According to GGA-PBEsol, MnSiN2 (Cm, #8) has a largest spin moment on one atom of 1.911 μB.